DFT results

## silicon (100)-(2×1) with a single hydrogen on each dimer atom, etch step (*Si)2(*SiH)SiH + CF2(g) → (*Si)2SiH-CF2-*SiH (CF2 inserting into the Si-Si dimer bond), simulation cell with a 1.18 nm² cross-section parallel to the surface
HSE06-D3(BJ)//r2SCAN+rVV10 with a CCSD(T) cluster correction results
remark: not checked against measurements
adsorption energy before reaction (negative if bound): -0.13 eV
reaction energy (from the separated reactants to the product): -2.27 eV

## alpha-cristobalite SiO$_2$ (101) surface, single silanol coverage 4.9 /nm², reaction O-Hf(NEtMe)3* + NH3 → O-Hf(NH2)(NEtMe)2* + HNEtMe (co-reactant's ligand exchange; following O-H* + Hf(NEtMe)4 → O-Hf(NEtMe)3* + HNEtMe; the grafted Hf is bonded to one O and one OH of the surface), cell cross-section 1.63 nm² parallel to the surface
rev-vdW-DF2//r2SCAN+rVV10 results
remark: not checked against measurements
adsorption energy before reaction (negative if bound): -0.75 eV
reaction energy (from the separated reactants to the separated products, at the best site found): -0.08 eV

## otherwise H-covered Ge(110), reaction B2H6(g) → BH3* + BH3(g) (dissociative adsorption) at two bonded surface atoms (bare Ge and bare Ge), 1.36 nm² cell
HSE06-D3(BJ)//r2SCAN+rVV10 results
remark: not checked against measurements
adsorption energy before reaction (negative if bound): -0.39 eV
reaction energy (from the separated reactants to the separated products): 1.04 eV
reaction energy (from the separated reactants to the separated products, at the best site found): 0.98 eV

## bilayer-stepped 4H-SiC(000$\bar{1}$), otherwise H-saturated, reaction SiCl2(g) + CH3* → CH2(SiHCl2)* (insertion in a surface bond) at a surface Si atom at a step's edge, co-adsorbed H on an adjacent Si, slab supercell with 2.62 nm² surface area per side
HSE06-D3(BJ)//r2SCAN+rVV10 results
remark: not checked against measurements
adsorption energy before reaction (negative if bound): -0.90 eV
reaction energy (from the separated reactants to the product): -2.02 eV